Calculated properties

RhCl₂ + SiCl₄ abstraction channel of the gas-phase RhCl₃ + SiCl₃ reaction
functional: collision theory for hard spheres 5 Å across
remark: not checked against measurements; no saddle was found, and the real rate may be far lower; needs a change of spin, so may be far slower
log10 of an upper bound on the rate constant in cm³ molecule⁻¹ s⁻¹ (100 °C, quartet path, high-pressure limit): -9.6
log10 of an upper bound on the rate constant in cm³ molecule⁻¹ s⁻¹ (200 °C, quartet path, high-pressure limit): -9.6
log10 of an upper bound on the rate constant in cm³ molecule⁻¹ s⁻¹ (300 °C, quartet path, high-pressure limit): -9.5
log10 of an upper bound on the rate constant in cm³ molecule⁻¹ s⁻¹ (400 °C, quartet path, high-pressure limit): -9.5

gaseous BeCl2, name: beryllium dichloride
functional: binary-encounter-Bethe (BEB) theory on Hartree-Fock orbitals with an ωB97M-V threshold
remark: not checked against measurements
total cross section for ionization by electron impact at 200 eV: 5.73 Å²
total cross section for ionization by electron impact at 500 eV: 3.27 Å²
total cross section for ionization by electron impact at 1000 eV: 1.96 Å²

indium zinc oxide (amorphous, 1 In per 5 Zn), Zn atom (neighbours O at 1.95, 1.96 and 2.00 Å; nearest metal Zn at 2.69 Å; 1.85 Å from the defect) at an O vacancy (charge +1; the missing O was bonded to 4 Zn; nearest metals Zn at 1.8 Å, Zn at 1.9 Å, Zn at 2.0 Å, Zn at 2.5 Å and Zn at 3.2 Å)
functional: r²SCAN
remark: not checked against measurements; a learned potential made the glass; the isotropic part lacks core polarization; this form is never the stable one in HSE06
A<sub>iso</sub>(⁶⁷Zn): 114 MHz
smallest-magnitude principal component of the zinc-67 hyperfine interaction: 106 MHz
⁶⁷Zn HFC tensor principal value of intermediate magnitude: 108 MHz
⁶⁷Zn hyperfine principal value (largest in magnitude): 128 MHz

Si<sub>0.5</sub>Ge<sub>0.5</sub>(100)-(2×1), with one Cl on each dimer atom, etch step (*Ge)(*GeCl)(*Si)SiCl + HCl(g) → (*Ge)(*GeCl)SiCl2 + *SiH (HCl breaking the Si-Si back bond), 1.22 nm² supercell
functional: transition-state theory on HSE06-D3(BJ)//r2SCAN+rVV10
remark: r2SCAN+rVV10 missed its lab check on barriers; one random arrangement of the alloy
log10(rate/s⁻¹) per free site, from the gas at 1 Torr and 25 °C: -22.7
log10(rate/s⁻¹) per free site, from the gas at 1 Torr and 250 °C: -11.7
log10(rate/s⁻¹) per free site, from the gas at 1 Torr and 600 °C: -5.7
log10(k/s⁻¹) from the adsorbed state at 25 °C: -16.3
log10(k/s⁻¹) from the adsorbed state at 250 °C: -4.5

amorphous InGaZnO4, Ga atom (bonded to 4 O; to 5 O without the defect; 2.49 Å from the defect) at an O vacancy holding two H (charge +2; as one H on metal and a hydroxyl; the missing O was bonded to 2 Ga and 1 Zn; nearest metals Ga at 2.0 Å, Zn at 2.1 Å, Ga at 2.5 Å, Ga at 3.1 Å and In at 3.4 Å)
functional: r²SCAN
remark: not checked against measurements; a learned potential made the glass; without the cell's charged background, about 0.2 eV higher per unit of positive charge; with the core hole its sign may differ
initial-state gallium 1s core-electron binding energy minus its mean value in the film without defects: 0.54 eV
Ga 1s binding energy shift in the initial-state approximation, relative to the same atom without the defect: 0.38 eV

amorphous phase of In-Ga-Zn-O with 4:1:1 cation stoichiometry, O atom (bonded to 4 In; 2.58 Å from the defect) at interstitial H (charge -1; as H on metal; nearest metals In at 1.9 Å, In at 2.0 Å, Ga at 2.8 Å, In at 3.0 Å and In at 3.1 Å)
functional: r²SCAN
remark: such values missed their lab check; a learned potential made the glass; usually not the lowest form at this charge
¹⁷O quadrupolar coupling constant C_Q: 1.58 MHz
asymmetry parameter of the nuclear quadrupole interaction: 0.88

monoclinic hafnia (P2<sub>1</sub>/c), fluorine substituting for oxygen next to carbon substituting for oxygen, charge-state-specific ground-state geometry
functional: HSE
remark: the supercell may bias an open shell's anisotropy; not checked against measurements
variation in defect formation energy with Fermi level at the top of the valence band, charge state +2, isotropic volume change of -1.5%: 44 meV
variation in defect formation energy with Fermi level at the top of the valence band, charge state +2, isotropic volume change of +1.5%: -62 meV
change in defect formation energy at -2% biaxial strain in the (001) plane for charge state +2, with the Fermi level at the VBM: 42 meV
change in defect formation energy at +2% biaxial strain in the (001) plane for charge state +2, with the Fermi level at the VBM: -201 meV
ΔE<sub>f</sub> (q = +2, E<sub>F</sub> = E<sub>VBM</sub>) at -1% strain under uniaxial stress along [100]: -16 meV
ΔE<sub>f</sub> (q = +2, E<sub>F</sub> = E<sub>VBM</sub>) at +1% strain under uniaxial stress along [100]: 8 meV

[BiF<sub>3</sub>(H<sub>2</sub>O)<sub>4</sub>] in water, capped trigonal prismatic, singlet
functional: B3LYP-D4/C-PCM with 12 explicit outer waters
d<sub>avg</sub>(Bi–F): 2.243 angstrom
mean bismuth–oxygen distance for inner-sphere water ligands: 2.625 angstrom
total number of HBs donated to the outer solvating waters: 8
no. of H-bonds accepted from outer H₂O: 8

the aqueous conversion of [MoO3(C2H3O2)(C2H4O2)]⁻ (distorted octahedral, singlet, ligand bound by 3 carboxyl O, protonated at carboxyl O) to [MoO2(C2H3O2)2(OH)]⁻ (octahedral, singlet, ligand bound by 3 carboxyl O), balanced by liquid water; ligand, in any protonation state: acetate
functional: ωB97M-V/SMD//B3LYP-D4 with no outer waters
remark: not checked against measurements
standard Gibbs free energy change at 25 °C: -1.7 kJ/mol

adsorbed H atom on the bare (100) surface of NiO, θ = 0.73 nm⁻²
functional: HSE06-D3//r2SCAN+rVV10
remark: not checked against measurements; no Hubbard U
ΔE<sub>ads</sub> (negative means binding): -1.07 eV
E(adsorbate/surface) − E(surface) − ½E(H<sub>2</sub>): 1.19 eV

amorphous AlOF, reaction Al* + 3 F* + Al(CH3)3(g) → Al vacancy + AlF2(CH3)(g) + AlF(CH3)2(g) at a top Al atom (originally bonded to 4 F and 2 O), in a rebuilt form of the surface, 1.39 nm² cell
functional: r2SCAN+rVV10
remark: this method missed its lab check on which materials etch; one site of one small amorphous model
ΔE<sub>rxn</sub> per atom removed (overall reaction): 5.18 eV

rhombohedral Al<sub>2</sub>O<sub>3</sub> (aluminum oxide) (R-3c), corundum crystal structure, unconfined compression parallel to [10-10], other σ<sub>ij</sub> = 0
functional: r²SCAN
length of the most stretched Al–O bond at 10% compressive strain: 1.885 angstrom
length of the most stretched Al–O bond at 12% compressive strain: 1.891 angstrom
length of the most stretched Al–O bond at 14% compressive strain: 1.897 angstrom
length of the most stretched Al–O bond at 16% compressive strain: 1.905 angstrom
length of the most stretched Al–O bond at 18% compressive strain: 1.915 angstrom